DFT results

hexagonal wurtzite AlN(0001) slab between the O-terminated (101) surfaces of two IrO₂ electrodes shorted together, single-domain film, 8 cation layers, strained rutile IrO₂ contacts lattice-matched to the film by LDA on r2SCAN+rVV10 geometries (remark: the same calculation in HSE06 missed its lab check; an electrode reconstructed; an interface reacted) → Φ_n (P pointing away from the interface) 2.95 eV, electron injection barrier at the electrode to which the polarization points 2.62 eV, p-type Schottky barrier with polarisation pointing away from the interface 1.35 eV, Φ_p (P pointing toward the interface) 1.68 eV
outward diffusion of F at the Si-terminated CoSi2(111) surface, the most weakly bound atom of an adsorbed layer of 4.0 F atoms/nm² (2 per cell), with the others left on the surface, from its most stable site up to 2.58 Å deep to that on the surface by r2SCAN+rVV10 + harmonic transition-state theory on rescaled rev-vdW-DF2 geometries and vibrations (remark: not checked against measurements; the thin clean slab is slightly more stable with its upper planes slid; metastable, as a structure with a displaced host atom lies lower) → log₁₀(k/s⁻¹) at 200 °C 1.3, log₁₀(k/s⁻¹) at 300 °C 3.4, log₁₀(k/s⁻¹) at 400 °C 4.8
a-InGaZnO (In:Ga:Zn = 1:1:4), O atom (bonded to 2 Ga and 2 Zn; 2.94 Å from the defect) at an O vacancy (charge +2; the missing O was bonded to 1 Ga and 3 Zn; nearest metals Zn at 2.2 Å, Zn at 2.4 Å, Ga at 2.4 Å, Zn at 2.6 Å and Ga at 3.1 Å) by DFT-r2SCAN (remark: such values missed their lab check; a learned potential made the glass) → electric quadrupole coupling constant C_Q of the O-17 nucleus 3.36 MHz, EFG asymmetry parameter η 0.42
gaseous ClOF, name: fluorooxochlorine by r2SCAN-D4//ωB97X-D3(BJ) (remark: not checked against measurements) → ionisation energy (vertical) 10.57 eV, ionization energy (adiabatic) 10.49 eV, vertical first electron affinity 0.46 eV, adiabatic electron affinity (AEA) 3.07 eV, anion vertical detachment energy 3.71 eV
the aqueous cleavage of the Al-N bond of [Al(OH)3-NH2]⁻ (a cluster model of AlN in an alkali) by HF2⁻, 3 further explicit waters, etchant at 1 mol/L, a path on which the metal first binds the new group by ωB97M-V/SMD//B3LYP-D4 (remark: this method missed its lab check; continuum solvation is poor at so high a charge; the metal has fewer neighbors than in many solids, so may react far more easily than its film; the metal may hold too few waters; ωB97M-V's barriers on metals are below measured ones) → gas-phase electronic energy component of the Gibbs free energy of activation at 25 °C 85.8 kJ/mol, continuum solvation contribution to the Gibbs energy of activation at 25 °C -74.6 kJ/mol, ΔZPVE term in ΔG‡ (25 °C) 0.1 kJ/mol, thermal enthalpy part of the Gibbs energy barrier at 25 °C -1.3 kJ/mol, entropic contribution (−TΔS‡) to the Gibbs free energy of activation at 25 °C 2.6 kJ/mol
amorphous HfO₂ with 6.7 OH/nm², reaction [CHO2]* + HfCp(NMe2)3 → NMe2* + [CHO2]Hf(C5H5)(NMe2)2* (HfCp(NMe2)3 = (cyclopentadienyl)tris(dimethylamido)hafnium) at a full inhibitor layer of HCOOH (bound by HCOOH + OH* → CHO2* + H2O; 6.7 per nm²), less one molecule per cell,, surface cell area 1.19 nm² by rev-vdW-DF2//r2SCAN+rVV10 (remark: not checked against measurements; one patch of a glass that a learned potential made) → reaction energy from the separated reactants to the adsorbed products -1.06 eV
a-Nb₂O₅, reaction Nb-O + H2O → Nb-OH + H-O of one molecule with one Nb-O bond, representative scissile bond of 2.05 Å, attacked Nb center 7-fold coordinated by O, departing O 2-fold by Nb with a bond angle of 110° by r2SCAN on r2SCAN+rVV10 geometries (remark: not checked against measurements; a learned potential made the glass; other bonds change too; the search is unsure in glasses with a metal) → E(pre-reaction complex) − E(empty glass) − E(free molecule) -0.66 eV
Si₀.₅Ge₀.₅(100)-(2×1) with the dangling bond of every dimer atom saturated by one H, O atom (in C5H11O2; bonded to H and C) of reacted tBuCOOH (turned into C5H11O2 (with H from the slab, on Si)), θ = 0.82 nm⁻² by HSE06 ΔSCF on r2SCAN+rVV10 geometries (remark: one random arrangement of the alloy; other products may be lower) → O 1s core-level binding energy (CLBE, from the surface's pre-adsorption vacuum level, aligned to one measured peak) 537.41 eV
amorphous InGaZnO4 of low density (5.24 g/cm³), O atom (bonded to 2 Ga and 1 Zn at 1.83 to 1.93 Å), defect-free, quenched sample 3 by DFT-r2SCAN (remark: such values missed their lab check; a learned potential made the glass) → electric quadrupole coupling constant C_Q of the O-17 nucleus 4.15 MHz, EFG asymmetry parameter η 0.54
SiH3(NEt2) adsorbed on bare Rh(111), coverage 1.01 per nm², reacted: split into SiC4H10N (on Rh) and 3 × H (on Rh), 3 Si-H bonds opened by r2SCAN+rVV10 → Σq_Bader over the original adsorbate atoms 0.63 e, ΔΦ_ads -1.03 eV
SiO2 on Si(110), model's only Si atom bonded to two O, one H and one Si in the Si in a stack by PBEsol on HSE06 geometries (remark: atoms' shifts narrowly missed their lab check; one small model of the interface; the frozen core made Si's shifts 12% too large in test molecules) → initial-state Si 2p binding-energy shift (relative to the mean line inside the Si) 0.55 eV
O1 Zr3 in P6₃22, r2SCAN-relaxed structure by PBEsol + Boltzmann transport with a constant relaxation time (remark: the same calculation in r2SCAN missed its lab check on Hall coefficients for a constant mean free path; a component's sign depends on the scattering that is assumed; so anisotropic that a polycrystal's value can lie far from the mean) → ordinary Hall coefficient for B ∥ a and ω_cτ ≪ 1 at 295 K (R_H < 0 for electrons) 0.296 ×10⁻¹⁰ m³/C, low-field ordinary Hall coefficient R_H at 295 K for B ∥ c 10.9 ×10⁻¹⁰ m³/C, orientationally averaged weak-field ordinary Hall coefficient at 295 K 3.84 ×10⁻¹⁰ m³/C
O2 Si1, oxygen recoil atom, α-quartz type, PKA coordinated by 2 Si, 180-atom supercell, 0 K, recoil direction [-0.37 -0.63 1 -0.83], 23° from the direction to a bonded neighbor, impact parameter 0.6 Å with the Si atom 1.5 Å ahead, PKA energy 35.7 eV, single trajectory by r2SCAN molecular dynamics → recoil atom displacement after 27.61 fs 2.23 Å, recoil atom displacement after 41.57 fs 1.89 Å, recoil atom displacement after 61.98 fs 1.43 Å, recoil atom displacement after 92.8 fs 2.17 Å, recoil atom displacement after 140.28 fs 1.92 Å, recoil atom displacement after 209.81 fs 1.90 Å
non-crystalline In-Ga oxide of metal composition In:Ga = 1:2, O atom (bonded to 1 In and 2 Ga at 1.81 to 2.12 Å), pristine, quenched model 1 by DFT-r2SCAN (remark: such values missed their lab check; a learned potential made the glass) → electric quadrupole coupling constant C_Q of the O-17 nucleus 5.47 MHz, EFG asymmetry parameter η 0.21
atomic H adsorbed on Ru(0001) precovered with 1.3 dmbd per nm², 1.59 nm² cell, dmbd: 2,3-dimethylbutadiene by RPBE//rev-vdW-DF2 (remark: the same calculation in rev-vdW-DF2 missed its lab check on clean surfaces; the clean surface's cell may differ in width) → change in adsorption energy relative to the clean surface (positive = weaker binding) -0.01 eV
the reaction Al(CH3)3I* → Al(CH3)3* + I* on Al/Sc-terminated Al3Sc(111) by rev-vdW-DF2 → length of the breaking Al-I bond in the transition state 3.51 Å, ν‡ (magnitude of the imaginary frequency, fixed slab) 36 cm^-1, Bader charge on the adsorbate in the transition state (net) -0.77 e, ΔZPE‡ (forward) -0.01 eV
Ru1 Ti1 in Pm3̄m, W diffusion via vacancies, Ru-substitutional, in a pair with V_Ru, rich limits at Δμ_i = 0 or zero vacancy formation energy, whichever is reached first, without other compounds by PBEsol on r2SCAN geometries (remark: the same calculation in r2SCAN missed its lab check; an upper bound; diffusion in real samples may be far faster) → diffusion activation energy at the equilibrium vacancy concentration under Ru-rich conditions 7.00 eV, diffusion activation energy at the equilibrium vacancy concentration under Ti-rich conditions 5.49 eV
2H-WS2 (P63/mmc) with P on 2.08% of the S sites (7.7×10²⁰ cm⁻³), bulk layered crystal, periodic array of neutral dopants, at the undoped r2SCAN+rVV10 lattice, no spin-orbit coupling by TASK on r2SCAN+rVV10 geometries (remark: not checked against measurements) → number of free holes per dopant atom 1
one Cr adatom on free-standing monolayer 1H-MoS₂ with one Mo replaced by Nb by rev-vdW-DF2 on r2SCAN+rVV10 geometries (remark: the same calculation in r2SCAN+rVV10 missed its lab check) → E_bind at the most favourable binding site, free-atom reference, positive when bound 3.02 eV, transition-state energy for penetration relative to the free atom 0.37 eV, energy relative to an adatom on the pristine sheet at its deepest site -1.63 eV, energy of the penetration transition state referenced to the adatom on the pristine sheet 1.75 eV
Mo-on-Mo(321) thermal ALD with (C5H5)Mo(CO)2NO dosed before CH₃OH in each cycle, doses: 10 Pa for 2 s then 100 Pa for 10 s, with 5 s purges by a mean-field microkinetic model on RPBE//rev-vdW-DF2 (worse than guessing on published processes) (remark: this model missed its lab check; every site acts as a step edge in the model; the model has no sink for the precursor's carbon, so any that stays limits growth; saturation is unsure, as dense layers rebuild the surface; no growth of Mo, with solid C favoured; that may be false, as this functional puts deposition too far uphill) → net Mo GPC at 100 °C 0.00 atoms/nm², net Mo GPC at 200 °C 0.00 atoms/nm², net Mo GPC at 300 °C 0.00 atoms/nm²
BF(OH)₂(aq) + H₂O = BF(OH)₃⁻ + H⁺ by LC-ωPBE-D3(BJ)/SMD//B3LYP-D4 with no outer waters and a literature proton hydration energy (remark: the same calculation in ωB97M-V/SMD missed its lab check; the method's mean absolute error on like measurements is 4.1 log units) → acid dissociation constant (pKa) at 25 °C 6.9
substitutional Ge on the Si site 4.6 Å below the Si/Ti-terminated C54-TiSi₂(131) surface, indices refer to a cell with a < b < c by rev-vdW-DF2 → Δz of Ge from the topmost clean-surface atoms (positive outward) -4.58 Å, off-centre displacement of the germanium atom 0.01 Å, nearest-neighbor Ge–Ti distance 2.56 Å, nearest-neighbor Ge–Si distance 2.59 Å, Bader effective charge of Ge -0.58 e, largest shift in a host atom's position 0.06 Å
polar orthorhombic (Pca21) HfO2 with Sc on 12.5% of the cation sites and Nb on 12.5% of the cation sites, stress-free, one quasi-random Hf24Sc4Nb4O64 cell, single domain, axis 1 the long one and 3 along the polarization as counted from fluorite by DFT-PBEsol (remark: not checked against measurements) → piezoelectric stress coefficient e33 -1.36 C m⁻², piezoelectric stress coefficient e31 -1.97 C m⁻², piezoelectric stress coefficient e32 -1.62 C m⁻², piezoelectric stress coefficient e15 -0.34 C m⁻², piezoelectric stress coefficient e24 0.73 C m⁻²
substitutional Si_(1−x)B_x (Fd-3m, x = 3.12%, [B] = 1.5×10²¹ cm⁻³), regularly spaced neutral dopants, constrained to the pristine r2SCAN cell, no SO coupling by DFT-r2SCAN (remark: the same calculation in HSE06 missed its lab check) → plasma effective mass of holes (undoped host, rigid bands, same carrier density) 0.393 m_0, unscreened plasmon energy of the undoped host at matched hole density in the rigid-band approximation (RBA) 2.33 eV